DFT results

PET-OMAD-S (machine-learned potential) predicts that GaInLi₂Se₄ (I-42m) (remark: without LO-TO splitting) has a highest zone-center phonon frequency of 409 cm-1.

GGA-PBEsol predicts that TiSiC₂ (P6₃mc) (shear strain of +1.2% between the [0001] and [11-20] directions) (remark: doubtful) has a mean electronic relative permittivity of 15.13 and a long-wavelength refractive index (mean over directions) of 3.890.

MS1 gives ZrSc₄O (C2/c) (remark: doubtful: it includes the strain energy of another functional's geometry) a formation energy of -1.01 eV/atom.

MACE-MPA-0+D3(BJ) (machine-learned potential) gives Sn₂RbCsO₃ (R-3m) (shear strain of +3.6% between the [1-100] and [0001] directions) an energy relative to the unstrained cell of 1.044 meV/atom and a shear stress of 0.362 GPa.

r²SCAN gives AgFe₂Ti₃ (P4/mmm) a density of 7.079 g/cm³, a mean distance to the nearest neighbour of 2.590 Å, a lattice constant a of 2.893 Å, a lattice constant c of 10.18 Å and a mean distance from the Ag site to its 12 nearest neighbours of 2.922 Å.

SevenNet-0 (machine-learned potential) gives Fe₁₁Si (Cmmm) a bulk modulus of 152 GPa.

PET-OMAD-S (machine-learned potential) predicts that Cd₂Sn₂SeTe₃ (R-3m) (remark: without LO-TO splitting) has a highest zone-center phonon frequency of 132 cm-1.

PBEsol+DMFT gives MnNaKH₆ (P4₂/mmc) a largest lasting moment of a d shell in the paramagnet of 3.256 μB and a largest instantaneous moment of a d shell of 3.412 μB.

PET-OMat-S (machine-learned potential) predicts that In₄PSb₃ (R3m) has a bulk modulus of 40 GPa.

revTPSS predicts that MnNb₂Zr (P4/mmm) (uniaxial strain ∥ [110]: +4.5%, transverse dimensions constant) has a calculated band gap of 0.00 eV.

PET-OMAD-S (machine-learned potential) gives In7As3Bi4 (R3m) an elastic constant C44 of 15.16 GPa, a Poisson's ratio (Hill average) of 0.328, a longitudinal speed of sound in a polycrystal of 3.065 km/s, a transverse speed of sound in a polycrystal of 1.550 km/s and an elastic Debye temperature of 160.4 K.

optB88-vdW gives ZnNiAs (F-43m) a formation energy of -0.17 eV/atom.